ZnUO4 [P2/c, no. 13] | r2SCAN | shear modulus G: 38 GPa | modulus of elasticity: 100 GPa
Zr35TiNi11BiN12 [Pmm2] | r2SCAN | shear modulus G: 80 GPa | modulus of elasticity: 206 GPa
KMo3N4 [P-3m1, no. 164] | r2SCAN | shear modulus G: 137 GPa | modulus of elasticity: 344 GPa
HfTi2N3 [C2/c] | r2SCAN | shear modulus G: 180 GPa | modulus of elasticity: 444 GPa
ZrCu4Cd [F-43m, no. 216] | r2SCAN | shear modulus G: 69 GPa | modulus of elasticity: 177 GPa
Cu4Te2SCl [I-42m, no. 121] | r2SCAN | shear modulus G: 17 GPa | modulus of elasticity: 48 GPa
half-Heusler TaIrGe | r2SCAN | shear modulus G: 86 GPa | modulus of elasticity: 227 GPa
PbZn11S12 [C2, no. 5] | r2SCAN+rVV10 | shear modulus G: 29 GPa | modulus of elasticity: 77 GPa
FeGaO3 [P21/m, no. 11] | r2SCAN+U | shear modulus G: 68 GPa | modulus of elasticity: 179 GPa
KY6Si7 [Cmcm, no. 63] | r2SCAN | shear modulus G: 45 GPa | modulus of elasticity: 107 GPa
Ru3Ga [C2/m, no. 12] | LDA | shear modulus G: 139 GPa | modulus of elasticity: 361 GPa
SrCu2(BO3)2 [I-42m, no. 121] | r2SCAN | shear modulus G: 32 GPa | modulus of elasticity: 84 GPa
Na3Pd13Si2 [P4/mmm, no. 123] | r2SCAN | shear modulus G: 41 GPa | modulus of elasticity: 111 GPa
Ba2ZnO2Cl2 [Cmce] | r2SCAN | shear modulus G: 27 GPa | modulus of elasticity: 69 GPa
Cs2RbYH6 [Fm-3m, no. 225] | r2SCAN | shear modulus G: 11 GPa | modulus of elasticity: 26 GPa
Ca2BiI [C2/c, no. 15] | r2SCAN | shear modulus G: 17 GPa | modulus of elasticity: 41 GPa